We ran PBEsol on trigonal NbSiC2 [P3m1, No. 156] and found that its electronic density of states near the Fermi level (within about 0.2 eV) is 0.248 states/eV per atom, its isotropic shear modulus μ (Hill approximation) is 71.47 GPa, its modulus of elasticity (Hill average) is 192.1 GPa, its second-order elastic constant C11 is 349.7 GPa, its second-order elastic constant C12 is 108.3 GPa and its second-order elastic constant C13 is 136.9 GPa. We ran r²SCAN on orthorhombic CuAl3 [Cmmm, No. 65] and found that its electronic density of states near the Fermi level (within about 0.2 eV) is 0.330 states/eV per atom and its mean Fermi velocity ⟨vF⟩ is 11.52 10⁵ m/s. We ran LDA on full-Heusler MnNi2Ge (at p = 2.5 GPa) and found that its electronic density of states near the Fermi level (within about 0.2 eV) is 0.672 states/eV per atom, its mean Fermi velocity ⟨vF⟩ is 3.857 10⁵ m/s, its spin polarization around the Fermi energy is -25.78 % and its largest atomic spin magnetic moment is 3.064 μ_B. We ran PBEsol on Ta3Nb2C5 [C2/m] and found that its electronic density of states near the Fermi level (within about 0.2 eV) is 0.341 states/eV per atom. We ran PBE on L10 MnGa [P4/mmm] and found that its electronic density of states near the Fermi level (within about 0.2 eV) is 0.476 states/eV per atom, its mean Fermi velocity ⟨vF⟩ is 5.171 10⁵ m/s, its spin polarization around the Fermi energy is -27.69 % and its largest atomic spin magnetic moment is 2.533 μ_B. We ran PBE+D3(BJ) on hexagonal NbPBr [P-6m2, No. 187] (-1.5% (0001) biaxial strain) and found that its electronic density of states near the Fermi level (within about 0.2 eV) is 0.394 states/eV per atom, its E_strain is 4.082 meV atom⁻¹ and its mean in-plane normal stress in the tension-positive convention is -2.393 GPa. We ran r²SCAN+rVV10 on tetragonal SrCu2Sb2 [P-4m2, No. 115] and found that its electronic density of states near the Fermi level (within about 0.2 eV) is 0.366 states/eV per atom. When cubic MgAg2In [Fm-3m, No. 225] is calculated with r²SCAN, the electronic density of states near the Fermi level (within about 0.2 eV) is 0.195 states/eV per atom and the mean Fermi velocity ⟨vF⟩ is 14.66 10⁵ m/s. We ran PBE on tetragonal Ti2CuZnSi4 [P-4m2, No. 115] and found that its electronic density of states near the Fermi level (within about 0.2 eV) is 0.201 states/eV per atom. We ran LDA on hexagonal WMoP2Cl2 [P-6m2, No. 187] (at p = 1.5 GPa) and found that its electronic density of states near the Fermi level (within about 0.2 eV) is 0.677 states/eV per atom. In the lab, Fe (Im-3m) shows an ordered moment of 2.175 μB (α, for Fe, 300 K, spin moment). When bcc elemental iron (relaxed from bcc) is calculated with TPSS, the electronic density of states near the Fermi level (within about 0.2 eV) is 0.993 states/eV per atom, the mean Fermi velocity ⟨vF⟩ is 3.722 10⁵ m/s, the spin polarization around the Fermi energy is 20.67 % and the largest atomic spin magnetic moment is 2.392 μ_B. When cubic NbN (niobium mononitride) [Fm-3m, No. 225] is calculated with PW91, the electronic density of states near the Fermi level (within about 0.2 eV) is 0.481 states/eV per atom.